rhombohedral ordered AlP0.2As0.8 in R3m | MACE-MPA-0 (machine-learned potential) | lowest optical phonon at the zone centre (negative if imaginary): 54.21 cm⁻¹
Ge in Ia-3, (110) surface, 7.4 Å film, hydrogen-capped | DFT (r2SCAN) | distance between the film's outermost nuclei other than H: 7.023 Å | shortest distance between two atoms other than H: 2.394 Å
trigonal Mg2CdZn3O6 (magnesium cadmium zinc oxide) in P3m1, substitutional P impurity at the O site (site 5 of 6), 1 in 18 | DFT (PBE) (remark: doubtful: the moment doesn't fit the electron count, so bands are partly filled on this k-mesh) | net spin moment of the cell: 1.119 μB | largest spin moment on one atom: 0.307 μB
hexagonal Ti3Mo2WSe12 (titanium molybdenum tungsten selenide) in P-62m | PBE+D3(BJ) | formation energy: -0.80 eV per atom
orthorhombic BaSrCuO3 (barium strontium copper oxide) in Imm2, (010)-oriented surface, 6.0 Å film | DFT (LDA) | work function: 3.05 eV
tetragonal Pt-Al compound PtAl(110) surface in P4/mmm, 13.7 Å film | DFT (PBE) | surface energy: 0.83 J/m²
orthorhombic InNa3O2 (indium sodium oxide) in Pmmm, substitutional Cd impurity at the In site, 1 in 4 | DFT (r2SCAN) | lattice constant a: 3.385 Å | lattice constant b: 4.409 Å | lattice constant c: 6.861 Å | mean distance from the doped site to its 2 nearest neighbours: 2.008 Å | change in volume per atom: 0.401 %
monoclinic ordered Hf0.5Zr0.5O2(010) surface in Pc, 10.5 Å film | revTPSS (remark: doubtful: it includes the strain energy of another functional's geometry) | surface energy: 1.45 J/m²
TiO (titanium(II) oxide), (11-20) slab, about 8 Å thick, with Co for the outermost Ti | rVV10 | density of states within about 0.2 eV of the Fermi level: 0.420 states/eV per atom | spin polarisation near the Fermi level: -30.96 % | largest spin moment on one atom: 1.337 μB
rock-salt RbH in Fm-3m, neutral H vacancy, 32-atom cell | PBE+D3(BJ) | net spin moment of the cell: 1 μB | largest spin moment on one atom: 0.120 μB
orthorhombic ordered TaAs0.5P0.5(010) surface in Imm2, 5.1 Å film | DFT (PBE) | work function: 4.51 eV
B2 AgSc, substitutional Ta impurity at the Sc site, 1 in 16 | optB86b-vdW (remark: doubtful: it includes the strain energy of another functional's geometry) | substitution energy: 2.28 eV
Sr4Au4AsPBi2 in Imm2, neutral P-on-Au antisite (next to 2 As and 1 P), 24-atom cell, from the pure elements | DFT (PBE) (remark: doubtful) | formation energy: 0.80 eV
monoclinic HfN8Si5 in Pm, substitutional Bi impurity at the Si site (site 5 of 5), 1 in 15 | DFT (PBEsol) | calculated widest gap near the Fermi level: 1.390 eV | calculated gap between filled and empty levels: 0.141 eV
rhombohedral BGaP2 in R3m, substitutional Si impurity at the Ga site, under +1% of biaxial strain in the (0001) plane ({111} on the underlying cubic axes), 1 in 7 | DFT (PBE) | lattice constant a: 3.581 Å | lattice constant c: 17.62 Å | mean distance from the doped site to its 4 nearest neighbours: 2.246 Å | change in volume per atom: -0.311 %
rhombohedral GeSb2Se4 in R-3m | DFT (LDA) | density of states within about 0.4 eV of the Fermi level: 0.408 states/eV per atom